DFT results

## amorphous indium gallium zinc oxide with an atomic ratio of In:Ga:Zn = 1:3:2, H atom (of a hydroxyl; nearest O at 1.016 and 1.47 Å; its O has Zn at 1.98 Å (which has 4 O), Ga at 2.08 Å (5 O), In at 2.21 Å (5 O)) at interstitial H (charge -1; as a hydroxyl; nearest metals Zn at 2.2 Å, Ga at 2.5 Å, Ga at 2.7 Å, In at 2.8 Å and Ga at 3.0 Å)
LAK on r2SCAN geometries results
remark: such values missed their lab check, which had only other elements; a learned potential made the glass; it may ionize in a larger cell; metals trap two of the electrons, and in HSE06 such forms are almost never as stable as charge +1; includes a lasting rearrangement of the glass
²H quadrupole coupling constant C_Q: 0.151 MHz
quadrupole asymmetry parameter η: 0.01

## amorphous indium gallium zinc oxide with an atomic ratio of In:Ga:Zn = 3:1:1, H atom (neighbours In at 1.82 Å (which has 4 O), In at 1.99 Å (5 O); nearest O at 2.92 and 2.93 Å) at an O vacancy holding two H (charge +2; as one H on metal and a hydroxyl; the missing O was bonded to 3 In; nearest metals In at 1.8 Å, In at 2.5 Å, In at 2.7 Å, Zn at 3.3 Å and In at 3.5 Å)
LAK on r2SCAN geometries results
remark: such values missed their lab check, which had only other elements; a learned potential made the glass
²H quadrupole coupling constant C_Q: 0.062 MHz
quadrupole asymmetry parameter η: 0.23

## amorphous InGaZnO4 generated with a cooling rate of 270 K/ps, H atom (neighbours In at 1.75 Å (which has 5 O), Zn at 1.99 Å (4 O); nearest O at 2.52 and 2.55 Å) at interstitial H (charge -1; as H on metal; nearest metals In at 1.8 Å, Zn at 2.0 Å, Zn at 2.5 Å, Ga at 3.2 Å and Zn at 3.2 Å)
LAK on r2SCAN geometries results
remark: such values missed their lab check, which had only other elements; a learned potential made the glass; usually not the lowest form at this charge; includes a lasting rearrangement of the glass
²H quadrupole coupling constant C_Q: 0.069 MHz
quadrupole asymmetry parameter η: 0.08

## amorphous In-Ga-Zn oxide (In:Ga:Zn = 10:1:1), H atom (of a hydroxyl; nearest O at 0.989 and 1.92 Å; its O has Ga at 1.95 Å (which has 4 O), In at 2.40 Å (6 O), In at 2.58 Å (6 O)) at interstitial H (charge -1; as a hydroxyl; nearest metals Ga at 2.4 Å, In at 2.8 Å, In at 3.0 Å, In at 3.1 Å and In at 3.1 Å)
r²SCAN results
remark: such values missed their lab check, which had only other elements; a learned potential made the glass; metals trap two of the electrons, and in HSE06 such forms are almost never as stable as charge +1; includes a lasting rearrangement of the glass
²H quadrupole coupling constant C_Q: 0.229 MHz
quadrupole asymmetry parameter η: 0.10

## amorphous In-Ga-Zn oxide (In:Ga:Zn = 3:1:2), H atom (neighbours Zn at 1.71 Å (which has 4 O), Ga at 1.76 Å (5 O); nearest O at 2.55 and 2.60 Å) at interstitial H (charge -1; as H on metal; nearest metals Zn at 1.7 Å, Ga at 1.8 Å, In at 2.6 Å, Ga at 3.2 Å and Zn at 3.2 Å)
r²SCAN results
remark: such values missed their lab check, which had only other elements; a learned potential made the glass; usually not the lowest form at this charge
²H quadrupole coupling constant C_Q: -0.040 MHz
quadrupole asymmetry parameter η: 0.79

## amorphous indium gallium zinc oxide with an atomic ratio of In:Ga:Zn = 2:1:3, H atom (of a hydroxyl; nearest O at 0.980 and 2.00 Å; its O has In at 2.11 Å (which has 5 O), In at 2.25 Å (6 O)) at interstitial H (charge -1; as a hydroxyl; nearest metals In at 2.5 Å, Zn at 2.7 Å, In at 2.8 Å, In at 2.8 Å and In at 3.1 Å)
LAK on r2SCAN geometries results
remark: such values missed their lab check, which had only other elements; a learned potential made the glass; it may ionize in a larger cell; metals trap two of the electrons, and in HSE06 such forms are almost never as stable as charge +1; includes a lasting rearrangement of the glass
²H quadrupole coupling constant C_Q: 0.254 MHz
quadrupole asymmetry parameter η: 0.02

## amorphous indium gallium zinc oxide with an atomic ratio of In:Ga:Zn = 5:1:6, H atom (neighbours In at 2.01 Å (which has 5 O), In at 2.02 Å (5 O); nearest O at 2.58 and 2.76 Å) at an O vacancy holding two H (charge 0; as two H on metals; the missing O was bonded to 3 In; nearest metals In at 2.0 Å, In at 2.4 Å, In at 2.5 Å, In at 2.6 Å and In at 3.1 Å)
LAK on r2SCAN geometries results
remark: such values missed their lab check, which had only other elements; a learned potential made the glass; includes a lasting rearrangement of the glass
²H quadrupole coupling constant C_Q: 0.042 MHz
quadrupole asymmetry parameter η: 0.20

## amorphous indium gallium zinc oxide with an atomic ratio of In:Ga:Zn = 1:3:6, H atom (neighbours Zn at 1.64 Å (which has 4 O), Zn at 1.69 Å (3 O); nearest O at 2.72 and 2.73 Å) at interstitial H (charge -1; as H on metal; nearest metals Zn at 1.6 Å, Zn at 1.7 Å, Zn at 2.7 Å, Zn at 3.0 Å and Zn at 3.0 Å)
LAK on r2SCAN geometries results
remark: such values missed their lab check, which had only other elements; a learned potential made the glass; usually not the lowest form at this charge; the sign means little, as η is near 1
²H quadrupole coupling constant C_Q: 0.048 MHz
quadrupole asymmetry parameter η: 0.92

## amorphous indium gallium zinc oxide with an atomic ratio of In:Ga:Zn = 2:1:1, H atom (of a hydroxyl; nearest O at 0.997 and 1.73 Å; its O has Zn at 2.06 Å (which has 5 O), Ga at 2.08 Å (5 O), In at 2.12 Å (6 O)) at interstitial H (charge +1; as a hydroxyl; nearest metals Zn at 2.5 Å, Ga at 2.5 Å, In at 2.6 Å, Ga at 2.7 Å and In at 2.8 Å)
LAK on r2SCAN geometries results
remark: such values missed their lab check, which had only other elements; a learned potential made the glass
²H quadrupole coupling constant C_Q: 0.198 MHz
quadrupole asymmetry parameter η: 0.02

## amorphous indium gallium zinc oxide with an atomic ratio of In:Ga:Zn = 1:1:4, H atom (neighbours Zn at 1.67 Å (which has 4 O), Zn at 1.79 Å (4 O), Zn at 2.04 Å (4 O); nearest O at 2.36 and 2.39 Å) at an O vacancy holding one H (charge -1; as H on metal; the missing O was bonded to 1 In and 3 Zn; nearest metals Ga at 1.5 Å, In at 1.8 Å, Zn at 2.5 Å, Zn at 2.6 Å and Zn at 3.3 Å)
LAK on r2SCAN geometries results
remark: such values missed their lab check, which had only other elements; a learned potential made the glass; metals trap two of the electrons, and in HSE06 such forms are almost never as stable as charge +1
²H quadrupole coupling constant C_Q: 0.053 MHz
quadrupole asymmetry parameter η: 0.36

## amorphous form of Ga2O3, H atom (neighbours Ga at 1.52 Å (which has 4 O); nearest O at 2.39 and 2.40 Å) at interstitial H (charge -1; as H on metal; nearest metals Ga at 1.5 Å, Ga at 2.9 Å, Ga at 2.9 Å, Ga at 3.0 Å and Ga at 3.3 Å)
r²SCAN results
remark: such values missed their lab check, which had only other elements; a learned potential made the glass; usually not the lowest form at this charge
²H quadrupole coupling constant C_Q: 0.082 MHz
quadrupole asymmetry parameter η: 0.04

## amorphous In-Ga oxide (In:Ga = 2:1), H atom (of a hydroxyl; nearest O at 1.013 and 1.58 Å; its O has In at 2.17 Å (which has 6 O), In at 2.19 Å (6 O), In at 2.24 Å (6 O)) at interstitial H (charge +1; as a hydroxyl; nearest metals In at 2.4 Å, In at 2.6 Å, In at 2.7 Å, In at 2.7 Å and Ga at 2.9 Å)
HSE06 on r2SCAN geometries results
remark: such values missed their lab check, which had only other elements; a learned potential made the glass
²H quadrupole coupling constant C_Q: 0.166 MHz
quadrupole asymmetry parameter η: 0.09

## amorphous In-Zn-O with In:Zn = 1:2, H atom (neighbours Zn at 1.60 Å (which has 3 O), Zn at 1.69 Å (3 O); nearest O at 2.65 and 2.76 Å) at an O vacancy holding one H (charge -1; as H on metal; the missing O was bonded to 1 In and 3 Zn; nearest metals In at 1.9 Å, Zn at 1.9 Å, Zn at 2.3 Å, Zn at 2.4 Å and Zn at 3.6 Å)
HSE06 on r2SCAN geometries results
remark: such values missed their lab check, which had only other elements; a learned potential made the glass; it may ionize in a larger cell; metals trap two of the electrons, and in HSE06 such forms are almost never as stable as charge +1
²H quadrupole coupling constant C_Q: 0.059 MHz
quadrupole asymmetry parameter η: 0.76

## amorphous In-Ga-Zn oxide (In:Ga:Zn = 1:2:1), H atom (neighbours In at 1.77 Å (which has 4 O), Ga at 1.95 Å (4 O); nearest O at 2.37 and 2.55 Å) at an O vacancy holding two H (charge 0; as two H on metals; the missing O was bonded to 3 In; nearest metals In at 2.1 Å, In at 2.1 Å, In at 2.1 Å, Ga at 3.2 Å and Zn at 3.7 Å)
LAK on r2SCAN geometries results
remark: such values missed their lab check, which had only other elements; a learned potential made the glass
²H quadrupole coupling constant C_Q: 0.051 MHz
quadrupole asymmetry parameter η: 0.48

## amorphous Ga-Zn-O with Ga:Zn = 1:2, H atom (neighbours Zn at 1.65 Å (which has 3 O), Zn at 1.66 Å (4 O), Ga at 2.18 Å (3 O); nearest O at 2.54 and 2.58 Å) at an O vacancy holding one H (charge -1; as H on metal; the missing O was bonded to 2 Ga and 1 Zn; nearest metals Ga at 1.6 Å, Ga at 1.7 Å, Zn at 2.1 Å, Zn at 2.6 Å and Zn at 3.5 Å)
HSE06 on r2SCAN geometries results
remark: such values missed their lab check, which had only other elements; a learned potential made the glass; metals trap two of the electrons, and in HSE06 such forms are almost never as stable as charge +1
²H quadrupole coupling constant C_Q: -0.053 MHz
quadrupole asymmetry parameter η: 0.75

## amorphous indium gallium zinc oxide with an atomic ratio of In:Ga:Zn = 4:1:1, H atom (of a hydroxyl; nearest O at 0.980 and 1.79 Å; its O has In at 2.13 Å (which has 5 O), In at 2.37 Å (5 O), In at 2.45 Å (6 O)) at interstitial H (charge -1; as a hydroxyl; nearest metals In at 2.4 Å, Zn at 2.5 Å, In at 2.5 Å, In at 2.8 Å and In at 2.9 Å)
HSE06 on r2SCAN geometries results
remark: such values missed their lab check, which had only other elements; a learned potential made the glass; metals trap two of the electrons, and in HSE06 such forms are almost never as stable as charge +1; includes a lasting rearrangement of the glass
²H quadrupole coupling constant C_Q: 0.249 MHz
quadrupole asymmetry parameter η: 0.05

## amorphous In-Zn-O with In:Zn = 2:1, H atom (of a hydroxyl; nearest O at 0.984 and 1.73 Å; its O has Zn at 1.96 Å (which has 4 O), In at 2.30 Å (5 O), In at 2.49 Å (7 O)) at interstitial H (charge -1; as a hydroxyl; nearest metals In at 2.3 Å, Zn at 2.3 Å, In at 2.4 Å, In at 2.5 Å and In at 2.9 Å)
LAK on r2SCAN geometries results
remark: such values missed their lab check, which had only other elements; a learned potential made the glass; it may ionize in a larger cell; metals trap two of the electrons, and in HSE06 such forms are almost never as stable as charge +1; includes a lasting rearrangement of the glass
²H quadrupole coupling constant C_Q: 0.227 MHz
quadrupole asymmetry parameter η: 0.05

## amorphous indium gallium zinc oxide with an atomic ratio of In:Ga:Zn = 2:1:2, H atom (neighbours Zn at 1.71 Å (which has 3 O), Zn at 1.74 Å (4 O); nearest O at 2.50 and 2.61 Å) at interstitial H (charge -1; as H on metal; nearest metals Zn at 1.7 Å, Zn at 1.7 Å, In at 2.7 Å, In at 3.2 Å and Zn at 3.4 Å)
LAK on r2SCAN geometries results
remark: such values missed their lab check, which had only other elements; a learned potential made the glass; usually not the lowest form at this charge
²H quadrupole coupling constant C_Q: 0.038 MHz
quadrupole asymmetry parameter η: 0.87

## amorphous In-Zn-O with In:Zn = 1:1, H atom (neighbours In at 1.82 Å (which has 5 O), In at 2.04 Å (5 O); nearest O at 2.37 and 2.43 Å) at interstitial H (charge -1; as H on metal; nearest metals In at 1.8 Å, In at 2.0 Å, In at 2.9 Å, In at 2.9 Å and In at 3.0 Å)
LAK on r2SCAN geometries results
remark: such values missed their lab check, which had only other elements; a learned potential made the glass; usually not the lowest form at this charge
²H quadrupole coupling constant C_Q: 0.044 MHz
quadrupole asymmetry parameter η: 0.64

## amorphous In-Zn-O with In:Zn = 1:3, H atom (of a hydroxyl; nearest O at 1.003 and 1.65 Å; its O has Zn at 2.03 Å (which has 4 O), Zn at 2.04 Å (4 O), Zn at 2.09 Å (4 O)) at interstitial H (charge +1; as a hydroxyl; nearest metals Zn at 2.3 Å, Zn at 2.4 Å, Zn at 2.4 Å, Zn at 2.6 Å and Zn at 2.6 Å)
HSE06 on r2SCAN geometries results
remark: such values missed their lab check, which had only other elements; a learned potential made the glass
²H quadrupole coupling constant C_Q: 0.184 MHz
quadrupole asymmetry parameter η: 0.02

## amorphous indium gallium zinc oxide with an atomic ratio of In:Ga:Zn = 1:1:2, H atom (neighbours Zn at 1.71 Å (which has 3 O), In at 1.99 Å (5 O), In at 2.45 Å (4 O); nearest O at 2.61 and 2.65 Å) at an O vacancy holding one H (charge +1; as H on metal; the missing O was bonded to 2 In and 2 Zn; nearest metals Zn at 1.8 Å, In at 2.1 Å, In at 2.3 Å, Zn at 2.5 Å and In at 3.1 Å)
r²SCAN results
remark: such values missed their lab check, which had only other elements; a learned potential made the glass
²H quadrupole coupling constant C_Q: 0.042 MHz
quadrupole asymmetry parameter η: 0.38

## amorphous indium gallium zinc oxide with an atomic ratio of In:Ga:Zn = 4:2:3, H atom (neighbours In at 1.86 Å (which has 5 O), In at 2.12 Å (5 O); nearest O at 2.44 and 2.62 Å) at interstitial H (charge -1; as H on metal; nearest metals In at 1.9 Å, In at 2.1 Å, In at 3.0 Å, Zn at 3.3 Å and Ga at 3.6 Å)
LAK on r2SCAN geometries results
remark: such values missed their lab check, which had only other elements; a learned potential made the glass; usually not the lowest form at this charge
²H quadrupole coupling constant C_Q: 0.035 MHz
quadrupole asymmetry parameter η: 0.83

## amorphous Ga-Zn oxide (Ga:Zn = 1:1), H atom (neighbours Zn at 1.68 Å (which has 3 O), Zn at 1.71 Å (3 O); nearest O at 2.60 and 2.87 Å) at an O vacancy holding one H (charge +1; as H on metal; the missing O was bonded to 2 Ga and 2 Zn; nearest metals Zn at 1.8 Å, Zn at 2.0 Å, Ga at 2.5 Å, Zn at 3.0 Å and Ga at 3.0 Å)
LAK on r2SCAN geometries results
remark: such values missed their lab check, which had only other elements; a learned potential made the glass
²H quadrupole coupling constant C_Q: 0.062 MHz
quadrupole asymmetry parameter η: 0.38

## amorphous In-Zn-O with In:Zn = 1:5, H atom (of a hydroxyl; nearest O at 0.983 and 2.01 Å; its O has Zn at 2.00 Å (which has 4 O), Zn at 2.07 Å (4 O), In at 2.22 Å (5 O)) at an O vacancy holding two H (charge +2; as one H on metal and a hydroxyl; the missing O was bonded to 1 In and 3 Zn; nearest metals Zn at 1.9 Å, Zn at 2.2 Å, In at 2.3 Å, Zn at 2.8 Å and Zn at 3.1 Å)
HSE06 on r2SCAN geometries results
remark: such values missed their lab check, which had only other elements; a learned potential made the glass
²H quadrupole coupling constant C_Q: 0.242 MHz
quadrupole asymmetry parameter η: 0.06